{"compound": "francium sodium hydride Fr2NaH3", "space_group": "I4/mmm, No. 139", "method": "LDA+SOC", "VRH shear modulus G [GPa]": 11.09, "E_VRH [GPa]": 26.31, "elastic stiffness c11 [GPa]": 23.29, "elastic stiffness c12 [GPa]": 9.00, "elastic stiffness c13 [GPa]": 6.51}
{"compound": "RbHS", "space_group": "P21/m, No. 11", "system": "-0.75% biaxial strain in the (010) plane", "method": "HSE06", "calculated minimum direct energy gap [eV]": 4.264}
{"compound": "Ca-Cd-Ag compound Ca8Cd3Ag", "space_group": "P422, No. 89", "method": "PET-MAD-S 1.6 (machine-learned potential)", "remark": "without LO-TO splitting", "maximum zone-center phonon frequency (no LO-TO splitting) [cm^-1]": 168}
{"compound": "Ti2CrMn2Fe", "space_group": "C2/m", "method": "MACE-MPA-0 (machine-learned potential)", "average volume per atom [Å3/atom]": 13.0}
{"compound": "PtGa", "space_group": "P63/mmc", "system": "on the lattice of PtSn", "method": "TPSS", "N(E) within ~0.2 eV of EF [states/eV per atom]": 0.333, "⟨vF⟩ [10⁵ m/s]": 7.905}
{"compound": "rhodium gallium sulfide RhGaS", "space_group": "Pmn21, No. 31", "method": "PET-MAD-S 1.6 (machine-learned potential)", "average volume per atom [Å3/atom]": 16.2}
{"compound": "SnGe2N4", "space_group": "Imma", "method": "PBEsol", "remark": "doubtful", "mean clamped-ion dielectric constant": 7.549, "Tr(κL)/3 at room temperature [W/m·K]": 26.24, "directionally averaged lattice thermal conductivity at room temperature without isotope scattering [W/m·K]": 27.40, "zero-frequency electronic refractive index (directional average)": 2.748}
{"compound": "magnesium cadmium calcium oxide MgCdCa2O4", "space_group": "R3m, No. 160", "method": "r2SCAN", "electron band mass [m_0]": 0.38}
{"compound": "dolomite-type SrMgC2O6", "system": "+2% biaxial strain in the (0001) plane", "method": "PBEsol", "strain energy per atom [meV/atom]": 5.156, "direction-averaged in-plane stress σip (positive for tension) [GPa]": 3.585}
{"compound": "Al2PAs", "space_group": "Pmc21, No. 26", "system": "+1% uniaxial strain along [100]", "method": "mBEEF", "average volume per atom [Å3/atom]": 21.7}
{"compound": "lutetium nitride Lu5N4", "space_group": "R-3m, No. 166", "system": "on the lattice of Sc5N4", "method": "r²SCAN+D3(BJ)", "calculated band gap Eg [eV]": 0.00}
{"compound": "Ca-Ag-Ga compound CaAg3Ga2", "space_group": "Cmmm, No. 65", "method": "WC", "N(E) within ~0.2 eV of EF [states/eV per atom]": 0.349}